Simulation summary

[transition-state theory on r²SCAN on r²SCAN+rVV10 geometries] amorphous sp²-bonded BN, one Ar atom (remark: not checked against measurements; the glass is a bond-switching model; uncertain by an order of magnitude or more; a real film may be far more permeable; in some cells counted from a lower form of the glass, or one of the path's saddles is unconfirmed, so the barrier may be too low): log10 of the permeation coefficient in mol/(m·s·Pa) (low-pressure limit, 25 °C, median of 5 cells) = -77.0, log10 of the permeation coefficient in mol/(m·s·Pa) (low-pressure limit, 200 °C, median of 5 cells) = -53.7, log10 of the permeation coefficient in mol/(m·s·Pa) (low-pressure limit, 400 °C, median of 5 cells) = -41.9
[transition-state theory on r²SCAN+rVV10] densified SiO2 glass, one CO2 molecule (remark: not checked against measurements; the glass is a bond-switching model; uncertain by an order of magnitude or more; a real film may be far more permeable; in some cells a lower path may be missing): log10 of the permeation coefficient in mol/(m·s·Pa) (low-pressure limit, 25 °C, median of 5 cells) = -51.3, log10 of the permeation coefficient in mol/(m·s·Pa) (low-pressure limit, 200 °C, median of 5 cells) = -38.4, log10 of the permeation coefficient in mol/(m·s·Pa) (low-pressure limit, 400 °C, median of 5 cells) = -31.7, log10 of the permeation coefficient in mol/(m·s·Pa) (low-pressure limit, 900 °C, median of 5 cells) = -24.9
[transition-state theory on r²SCAN+rVV10] a-SiN:H with 20 at.% H (Si44N62H26 model), one H2 molecule (remark: not checked against measurements; the glass is a bond-switching model; uncertain by an order of magnitude or more; a real film may be far more permeable): log10 of the permeation coefficient in mol/(m·s·Pa) (low-pressure limit, 25 °C, median of 5 cells) = -30.9, log10 of the permeation coefficient in mol/(m·s·Pa) (low-pressure limit, 200 °C, median of 5 cells) = -24.5, log10 of the permeation coefficient in mol/(m·s·Pa) (low-pressure limit, 400 °C, median of 5 cells) = -21.2
[transition-state theory on r²SCAN on r²SCAN+rVV10 geometries] phosphosilicate glass with one P to eight Si (modelled as Si32P4O74), one CO2 molecule (remark: not checked against measurements; the glass is a bond-switching model; uncertain by an order of magnitude or more; a real film may be far more permeable; in some cells what the saddle joins is unconfirmed, or the barrier is only a lower bound for its path): log10 of the permeation coefficient in mol/(m·s·Pa) (low-pressure limit, 200 °C, median of 5 cells) = -27.3, log10 of the permeation coefficient in mol/(m·s·Pa) (low-pressure limit, 400 °C, median of 5 cells) = -23.9, log10 of the permeation coefficient in mol/(m·s·Pa) (low-pressure limit, 900 °C, median of 5 cells) = -20.3
[transition-state theory on r²SCAN+rVV10] porous low-k organosilicate glass (SiCOH) with two methyl groups per three Si atoms (simulated as Si27C18O45H54), one H2O molecule, at one cell's bottleneck, centred 2.4 Å from the nearest atom of the undisturbed glass, closest contact H to H 2.32 Å (remark: this method missed its lab check on average over such films; the glass is a bond-switching model; may hold only below about 10^5 Pa; one of the path's saddles is unconfirmed, so the barrier may be too low; a lower path may be missing; uncertain by an order of magnitude or more; a real film may be far more permeable): log10 of that cell's dilute-gas permeability in mol/(m s Pa) at 25 °C = -10.9
[transition-state theory on rev-vdW-DF2 on r²SCAN+rVV10 geometries] hydrogen-free silicon oxycarbide glass with 9 atomic percent carbon (simulated as Si42C10O64), one CH4 molecule (remark: not checked against measurements; the glass is a bond-switching model; may hold only below about 10^5 Pa; uncertain by an order of magnitude or more; a real film may be far more permeable): log10 of the permeation coefficient in mol/(m·s·Pa) (low-pressure limit, 25 °C, median of 5 cells) = -40.3
[transition-state theory on r²SCAN+rVV10] a-HfO2, one Ar atom (remark: not checked against measurements; a learned potential made the glass; uncertain by an order of magnitude or more; a real film may be far more permeable; in some cells a lower path may be missing): log10 of the permeation coefficient in mol/(m·s·Pa) (low-pressure limit, 25 °C, median of 5 cells) = -102.5, log10 of the permeation coefficient in mol/(m·s·Pa) (low-pressure limit, 200 °C, median of 5 cells) = -70.0, log10 of the permeation coefficient in mol/(m·s·Pa) (low-pressure limit, 400 °C, median of 5 cells) = -53.5
[transition-state theory on r²SCAN+rVV10] hydrogenated amorphous silicon carbonitride (a-SiCN:H, 39 at.% H, Si36N22C28H54 cell), one triplet O2 molecule, at one cell's bottleneck, centred 1.9 Å from the nearest atom of the undisturbed glass, closest contact O to H 2.30 Å (remark: not checked against measurements; the glass is a bond-switching model; the search can miss sites where the gas takes an electron or reacts; uncertain by an order of magnitude or more; a real film may be far more permeable): log10 of that cell's dilute-gas permeability in mol/(m s Pa) at 25 °C = -15.4, log10 of that cell's dilute-gas permeability in mol/(m s Pa) at 200 °C = -15.0, log10 of that cell's dilute-gas permeability in mol/(m s Pa) at 400 °C = -14.7
[transition-state theory on rev-vdW-DF2 on r²SCAN+rVV10 geometries] organosilicate glass (SiCOH) with one methyl group to each Si (modelled as Si22C22O33H66), one HCl molecule (remark: not checked against measurements; the glass is a bond-switching model; uncertain by an order of magnitude or more; a real film may be far more permeable; in some cells a lower path may be missing, or the top is approximate, as no saddle converged, or one of the path's saddles is unconfirmed, so the barrier may be too low): log10 of the permeation coefficient in mol/(m·s·Pa) (low-pressure limit, 200 °C, median of 5 cells) = -16.3, log10 of the permeation coefficient in mol/(m·s·Pa) (low-pressure limit, 400 °C, median of 5 cells) = -15.9
[transition-state theory on r²SCAN on r²SCAN+rVV10 geometries] non-crystalline SiO2 with 1 mol of OH per 6 mol of Si (simulation cell Si36O75H6), one CO2 molecule (remark: not checked against measurements; the glass is a bond-switching model; uncertain by an order of magnitude or more; a real film may be far more permeable; in some cells a lower path may be missing): log10 of the permeation coefficient in mol/(m·s·Pa) (low-pressure limit, 200 °C, median of 5 cells) = -24.6, log10 of the permeation coefficient in mol/(m·s·Pa) (low-pressure limit, 400 °C, median of 5 cells) = -21.8
[transition-state theory on PBE0-D3(BJ) on r²SCAN+rVV10 geometries] a-Ga2O3, one H2O molecule (remark: not checked against measurements; a learned potential made the glass; for the intact gas, which may also react with the glass; may be too low, as a cell with no path isn't counted; uncertain by an order of magnitude or more; a real film may be far more permeable; in some cells the gas reacts beyond the saddle, or one of the path's saddles is unconfirmed, so the barrier may be too low): log10 of the permeability in mol/(m s Pa) (dilute gas, 25 °C, median from one cell) = -55.3, log10 of the permeability in mol/(m s Pa) (dilute gas, 200 °C, median from one cell) = -41.0, log10 of the permeability in mol/(m s Pa) (dilute gas, 400 °C, median from one cell) = -33.8
[transition-state theory on rev-vdW-DF2 on r²SCAN+rVV10 geometries] organosilicate glass (SiCOH) with CH3/Si = 1/3 (Si30C10O55H30 model), one N2 molecule (remark: not checked against measurements; the glass is a bond-switching model; uncertain by an order of magnitude or more; a real film may be far more permeable; in some cells what the saddle joins is unconfirmed, or the top is approximate, as no saddle converged, or the barrier is only a lower bound for its path): log10 of the permeation coefficient in mol/(m·s·Pa) (low-pressure limit, 25 °C, median of 5 cells) = -23.8, log10 of the permeation coefficient in mol/(m·s·Pa) (low-pressure limit, 200 °C, median of 5 cells) = -20.4, log10 of the permeation coefficient in mol/(m·s·Pa) (low-pressure limit, 400 °C, median of 5 cells) = -18.6
[transition-state theory on r²SCAN on r²SCAN+rVV10 geometries] a-Si4O5N2, one H2 molecule (remark: not checked against measurements; a learned potential made the glass; uncertain by an order of magnitude or more; a real film may be far more permeable; in some cells the top is approximate, as no saddle converged): log10 of the permeation coefficient in mol/(m·s·Pa) (low-pressure limit, 25 °C, median of 5 cells) = -26.2, log10 of the permeation coefficient in mol/(m·s·Pa) (low-pressure limit, 200 °C, median of 5 cells) = -21.3, log10 of the permeation coefficient in mol/(m·s·Pa) (low-pressure limit, 400 °C, median of 5 cells) = -18.8, log10 of the permeation coefficient in mol/(m·s·Pa) (low-pressure limit, 900 °C, median of 5 cells) = -16.1
[transition-state theory on r²SCAN+rVV10] a-SiBCN containing 8 at.% H (Si28B24N54C8H10 cell), one Ar atom (remark: not checked against measurements; the glass is a bond-switching model; uncertain by an order of magnitude or more; a real film may be far more permeable): log10 of the permeation coefficient in mol/(m·s·Pa) (low-pressure limit, 200 °C, median of 5 cells) = -30.6, log10 of the permeation coefficient in mol/(m·s·Pa) (low-pressure limit, 400 °C, median of 5 cells) = -25.7
[transition-state theory on r²SCAN+rVV10] amorphous Si36F8O68 representing fluorosilicate glass (SiOF) with 7 at.% F, one NO molecule, at one cell's bottleneck, in a ring of 11 Si and 11 O atoms, centred 2.02 Å from the nearest atom of the undisturbed glass, closest contact O to F 2.61 Å (remark: not checked against measurements; the glass is a bond-switching model; the search can miss sites where the gas takes an electron or reacts; uncertain by an order of magnitude or more; a real film may be far more permeable): log10 of that cell's dilute-gas permeability in mol/(m s Pa) at 25 °C = -21.2, log10 of that cell's dilute-gas permeability in mol/(m s Pa) at 200 °C = -18.9, log10 of that cell's dilute-gas permeability in mol/(m s Pa) at 400 °C = -17.7, log10 of that cell's dilute-gas permeability in mol/(m s Pa) at 900 °C = -16.4
[transition-state theory on rev-vdW-DF2 on r²SCAN+rVV10 geometries] hydrogenated amorphous carbon (a-C:H) with 36% H (modelled as C96H54), one NO molecule (remark: not checked against measurements; the glass is a bond-switching model; the search can miss sites where the gas takes an electron or reacts; may hold only below about 10^5 Pa; uncertain by an order of magnitude or more; a real film may be far more permeable; in some cells a lower path may be missing, or the barrier is only a lower bound for its path, or the gas reacts beyond the saddle): log10 of the permeation coefficient in mol/(m·s·Pa) (low-pressure limit, 25 °C, median of 5 cells) = -37.9